{"compound": "ordered InP0.75As0.25", "space_group": "R3m, no. 160", "system": "(11-20) surface plane, t_film = 10.5 Å", "method": "DFT-r2SCAN", "specific surface energy [J m⁻²]": 0.67}
{"compound": "ordered Ca2NCl0.5I0.5", "space_group": "R-3m, no. 166", "system": "(11-20) surface plane, t_film = 9.2 Å", "method": "DFT-HSE06", "calculated band gap Eg [eV]": 1.90}
{"compound": "Tl2Cu2ZrS4", "space_group": "C2/m, no. 12", "method": "DFT-HSE06", "enthalpy of formation [eV per atom]": -0.88}
{"compound": "ordered TiNb4Ge1.5Si1.5", "space_group": "P1, no. 1", "method": "r2SCAN+D3(BJ)-ATM+SOC", "average DOS within approximately ±0.4 eV of the Fermi level [states/eV per atom]": 0.618}
{"compound": "iridium (Ir)", "system": "Hf_{Ir}, site fraction 1/27", "method": "HSE03", "average DOS within approximately ±0.4 eV of the Fermi level [states/eV per atom]": 0.707}
{"compound": "Fe5Sn", "space_group": "P-3m1", "system": "(10-10) surface, 14.2 Å film", "method": "SOGGA", "average DOS within approximately ±0.2 eV of the Fermi level [states/eV per atom]": 0.802, "spin polarisation near the Fermi level [%]": -36.91, "highest spin moment of any atom [μB]": 2.621}
{"compound": "TaNbMoP3", "space_group": "Amm2, no. 38", "system": "neutral Ta_{Mo}, periodic cell with 30 atoms", "method": "DFT-r2SCAN", "average nearest-neighbor outward relaxation at the defect site [Å]": 0.024, "largest displacement of a host atom [Å]": 0.025}
{"compound": "Fe2Pt9Au", "space_group": "P4/mmm, no. 123", "system": "Pd_{Pt} (site 3 of 4), site fraction 1/36", "method": "DFT-r2SCAN", "average DOS within approximately ±0.4 eV of the Fermi level [states/eV per atom]": 0.730, "spin polarisation near the Fermi level [%]": -11.80, "net spin magnetic moment per cell [μB]": 40.03, "highest spin moment of any atom [μB]": 3.582}
{"compound": "ScGe2TaO8", "space_group": "I-4, no. 82", "system": "neutral V_{Ge} (site 2 of 2), periodic cell with 24 atoms", "method": "DFT-PBEsol", "net spin magnetic moment per cell [μB]": 4, "highest spin moment of any atom [μB]": 0.637}
{"compound": "La2Zr2GeO9", "space_group": "C2/m, no. 12", "system": "S_{O} (site 7 of 7), site fraction 1/18", "method": "DFT-HSE06", "remark": "doubtful: it includes the strain energy of another functional's geometry", "energy of substitution [eV]": 2.89}
{"compound": "HfCoAl5", "space_group": "P4/mmm", "system": "neutral Co vacancy, 28-atom cell, from the pure elements", "method": "DFT (LDA)", "formation energy [eV]": 2.42}
{"compound": "calcium monoaluminate (CaAl2O4)", "space_group": "P21/m, no. 11", "system": "Ti_{Ca}, site fraction 1/4", "method": "DFT-r2SCAN", "net spin magnetic moment per cell [μB]": 2, "highest spin moment of any atom [μB]": 1.528}